rev-vdW-DF2 on r2SCAN+rVV10 geometries gives the reaction Si-CH3 + NH3 → Si-NH2 + CH4 of one molecule with one Si-CH3 bond in porous organosilica glass (SiCOH) with Me/Si = 2/3 (simulation cell: Si27C18O45H54) (at one 1.84 Å bond picked as typical, with the attacked Si bonded to 3 O and 1 C, and the leaving C to 3 H and 1 Si at angles of 111°, 111° and 112° to the bond) (remark: the same calculation in r2SCAN+rVV10 missed its lab check on reaction energies; the glass is a bond-switching model) a ΔEr (free gas + empty glass → reacted glass + free gaseous byproduct, < 0 if favorable) of -0.60 eV.
r2SCAN+rVV10//rev-vdW-DF2 gives H2O* + O* → 2 OH* on the Al/Ir-terminated IrAl(110) surface (remark: not checked against measurements) a reaction energy for separately adsorbed reactants and products of -0.30 eV.
rev-vdW-DF2 gives the surface reaction CH3C(C)O(ads) + O(ads) → CH2C(C)O(ads) + OH(ads) on Ru(10-15) (remark: not checked against measurements) a reaction energy for separately adsorbed reactants and products of 0.04 eV.
optB88-vdW//rev-vdW-DF2 gives the surface reaction CH3C(ads) + O(ads) → CH2C(ads) + OH(ads) on Ni(111) (remark: not checked against measurements) a reaction energy for separately adsorbed reactants and products of 0.47 eV.
ωB97M-V//r2SCAN+rVV10 gives the reaction H* + H* → H2(g) (recombinative desorption; both atoms leave one Si atom) with both atoms from the first of two neighbouring top atoms that aren't dimerised (SiH-H and SiH-H) on biaxially strained H-covered Si(001)-(2×1), ε = −1.5% (2.29 nm² cell) (remark: not checked against measurements) a ΔE to the non-interacting products (reaction energy) of 1.84 eV, a reaction energy with products still adsorbed of 1.78 eV and an E_des (product) of 0.07 eV.
r2SCAN+rVV10//rev-vdW-DF2 predicts that the reaction CH3CH2CHC* → CH3CHCHC* + H* on W(110) (remark: not checked against measurements) has a reaction energy for separately adsorbed reactants and products of -0.70 eV.
r2SCAN+rVV10//rev-vdW-DF2 gives surface decomposition of MoOBr* to MoBr* + O* on the Si termination of Mo3Si(110) (remark: this method puts whole depositions too far uphill) a reaction energy for separately adsorbed reactants and products of 0.42 eV.
r2SCAN+rVV10 gives the reaction O-Hf(C5H5)(NMe2)2* + H2 → O-HfH(C5H5)(NMe2)* + HNMe2 (co-reactant's ligand exchange; following O-H* + HfCp(NMe2)3 → O-Hf(C5H5)(NMe2)2* + HNMe2; the grafted Hf is bonded to one O of the surface) on α-cristobalite SiO2(101) with 4.9 single silanols per nm² (1.63 nm² cell) (remark: not checked against measurements; other bonds change too) an energy of reaction between isolated reactants and isolated products of 1.05 eV, a reaction energy to the adsorbed product state, referenced to the separated reactants, before desorption of 0.06 eV and an E_des (product) of 0.99 eV.